| crystal | symmetry | system | theory | remark | result |
|---|---|---|---|---|---|
| monoclinic zirconium oxide | - | calcium at the zirconium position (Ca_Zr), charge -1, spin 1/2, about C1 symmetry, nucleus: Zr with 7 O at 2.03 to 2.31 Å, 4.55 Å from the atom with the most spin | PBEsol on HSE06 geometries | this charge is never the stable one | quadrupole coupling eQVzz/h of ⁹¹Zr -24.3 MHz; net spin on the atom (in its Voronoi cell) -0.001 electrons |
| ordered Hf₀.₅Zr₀.₅O₂ | No. 7 | vacancy on the oxygen sublattice neighboring tungsten at the hafnium position (V_O–W_Hf), polar orthorhombic phase, Hf and Zr in alternate (001) planes, charge 0, spin 1, on the O site with 2 Hf and 2 Zr at a mean 2.19 Å, about C1 symmetry, nucleus: Zr with 7 O at 2.04 to 2.29 Å, 3.46 Å from the atom with the most spin | PBEsol on HSE06 geometries | not checked against measurements | quadrupole coupling eQVzz/h of ⁹¹Zr -21.2 MHz |
| zircon (ZrSiO₄) | - | interstitial hydrogen atom neighboring a vacancy on the oxygen sublattice (Hᵢ–V_O), charge 0, spin 1/2, about Cs symmetry, nucleus: Zr with 7 O at 2.09 to 2.30 Å and 1 H at 2.36 Å, 3.76 Å from the atom with the most spin | PBEsol on HSE06 geometries | not checked against measurements; this charge is never the stable one | quadrupole coupling eQVzz/h of ⁹¹Zr -37.8 MHz |